{"formula": "CsKMoOF5", "sg": "#44", "xc": "DFT-r2SCAN", "remark": "doubtful", "mean electron effective mass [m_e]": 6.39}
{"formula": "Hf2ZrS4Te2", "sg": "C2/m", "case": "sheet, 1 layer", "xc": "r2SCAN+SOC", "ionization energy [eV]": 5.14}
{"formula": "ordered ZnS0.75Te0.25 (11-20)", "sg": "#160", "case": "t_film = 7.8 Å", "xc": "DFT-HSE06", "calculated smallest direct gap [eV]": 2.819}
{"formula": "ordered Ba0.2Sr0.8O (010)", "sg": "#12", "case": "t_film = 7.3 Å", "xc": "BEEF-vdW", "electron affinity [eV]": 2.01}
{"formula": "Ca2YAu2AgIn3", "sg": "Amm2", "xc": "DFT-r2SCAN", "lattice constant a [Å]": 3.880, "lattice constant b [Å]": 13.67, "lattice constant c [Å]": 7.928, "density [g/cm³]": 8.020, "mean distance to the nearest neighbour [Å]": 2.944, "shortest distance between two atoms [Å]": 2.843}
{"formula": "L12 TiIr3", "sg": "Pm-3m", "case": "W substituting for Ir, 1 in 24", "xc": "DFT-r2SCAN", "density of states within about 0.4 eV of the Fermi level [states/eV per atom]": 0.672}
{"formula": "ordered GaAs0.4Sb0.6 (100)", "sg": "#119", "case": "t_film = 8.4 Å", "xc": "HSEsol", "electron affinity [eV]": 3.86}
{"formula": "ordered Ti2CS0.5Se0.5", "sg": "#187", "case": "Cl_S defect, 1-in-4 replacement", "xc": "DFT-HSE06", "density of states within about 0.4 eV of the Fermi level [states/eV per atom]": 0.272}
{"formula": "CdSnHg2Se4 (110)", "sg": "#31", "case": "t_film = 11.4 Å", "xc": "r2SCAN+SOC", "remark": "doubtful: it includes the strain energy of another functional's geometry", "surface energy [J/m2]": 0.08}
{"formula": "antifluorite Mg2Si (111)", "case": "t_film = 7.3 Å", "xc": "r2SCAN+rVV10", "surface energy [J/m2]": 0.78}
{"formula": "tetragonal KMnF3", "sg": "#140", "case": "Cu_Mn defect, 1-in-8 replacement", "xc": "SCAN+rVV10", "net spin moment of the cell [μB]": 4, "largest spin moment on one atom [μB]": 4.562}
{"formula": "NaYP2O7", "sg": "#4", "case": "Ca_Na defect, 1-in-4 replacement", "xc": "DFT-HSE06", "calculated widest gap near the Fermi level [eV]": 6.826, "calculated gap between filled and empty levels [eV]": 0.000}
{"formula": "Mg8Ag2In", "sg": "#44", "xc": "HISS", "calculated band gap [eV]": 0.00}
{"formula": "ordered Cs0.5K0.5CdSb (11-20)", "sg": "#164", "case": "t_film = 9.6 Å", "xc": "DFT-r2SCAN", "calculated band gap [eV]": 1.16}
{"formula": "Ir2Rh (001)", "sg": "#71", "case": "t_film = 12.1 Å", "xc": "DFT-HSE06", "density of states within about 0.2 eV of the Fermi level [states/eV per atom]": 0.863}
{"formula": "BaZnO2 (100)", "sg": "#33", "case": "t_film = 6.3 Å", "xc": "DFT-r2SCAN", "surface energy [J/m2]": 0.53}
{"formula": "Pd8AuIn2 (001)", "sg": "#12", "case": "t_film = 18.1 Å", "xc": "DFT-HSE06", "remark": "doubtful: it includes the strain energy of another functional's geometry", "surface energy [J/m2]": 1.40}
{"formula": "Y4PdS2", "sg": "#63", "case": "neutral C_i defect, pure-element reservoirs, 28-atom supercell", "xc": "r2SCAN+SOC", "remark": "doubtful: it includes the strain energy of another functional's geometry", "formation energy [eV]": -0.11}
{"formula": "CoO8Cl2", "sg": "#148", "case": "2D slab, 1 ML", "xc": "rVV10", "electron affinity [eV]": 6.54}
{"formula": "Pt3Ag2", "sg": "I4/mmm", "case": "(110) surface, 7.8 Å film", "xc": "HISS", "density of states within about 0.2 eV of the Fermi level [states/eV per atom]": 0.469}
{"formula": "Pt9AuCu2", "sg": "P4/mmm", "case": "Zn substituting for Au, 1 in 4", "xc": "r2SCAN+SOC", "density of states within about 0.4 eV of the Fermi level [states/eV per atom]": 0.835}
{"formula": "Sc2AuAg3", "sg": "#99", "case": "In_Ag defect (next to 5 Ag and 5 Sc), 1-in-12 replacement", "xc": "DFT-r2SCAN", "substitution energy [eV]": -0.19}
{"formula": "GaCl", "sg": "#12", "case": "2D slab, 4 ML", "xc": "r2SCAN+D3(BJ)", "electron affinity [eV]": 3.97}
{"formula": "HfNb2V3N6", "sg": "P3m1", "case": "Sb substituting for Nb (site 2 of 2), 1 in 8", "xc": "HSEsol", "density of states within about 0.4 eV of the Fermi level [states/eV per atom]": 0.228}
{"formula": "Zr4MoIr3", "sg": "I4/mmm", "case": "Co substituting for Ir (site 2 of 2), 1 in 12", "xc": "DFT-PBEsol", "density of states within about 0.4 eV of the Fermi level [states/eV per atom]": 0.519, "spin polarisation near the Fermi level [%]": 1.38, "net spin moment of the cell [μB]": 0.401, "largest spin moment on one atom [μB]": 0.398}
{"formula": "TaCo3", "sg": "#139", "xc": "DFT-r2SCAN", "net magnetic moment [μB/atom]": 0.74}
{"formula": "MgCd3Zn2O6", "sg": "#146", "case": "La_Mg defect, 1-in-4 replacement", "xc": "DFT-PBEsol", "substitution energy [eV]": -2.05}
{"formula": "Rb4IrO4", "sg": "#12", "case": "neutral O_i defect, pure-element reservoirs, 36-atom supercell", "xc": "DFT-HSE06", "remark": "doubtful: it includes the strain energy of another functional's geometry", "formation energy [eV]": 0.03}
{"formula": "Pb4AsI5", "sg": "P-1", "case": "neutral Pb-on-I antisite (site 1 of 3), 30-atom cell", "xc": "MS-PBEl", "remark": "doubtful: the moment doesn't fit the electron count, so bands are partly filled on this k-mesh", "net spin moment of the cell [μB]": 0.500, "largest spin moment on one atom [μB]": 0.139}
{"formula": "ZrPd5In4", "sg": "P4/mmm", "case": "(110) surface, 4.7 Å film", "xc": "DFT-r2SCAN", "surface energy [J/m2]": 0.93}
{"formula": "Y2Al3Si2", "sg": "C2/m", "case": "Ta substituting for Y, 1 in 8", "xc": "DFT-HSE06", "density of states within about 0.4 eV of the Fermi level [states/eV per atom]": 0.229}
{"formula": "TaW4Mo", "sg": "#164", "case": "neutral W_Ta defect, simulation box of 36 atoms", "xc": "HSEsol", "density of states within about 0.4 eV of the Fermi level [states/eV per atom]": 0.332}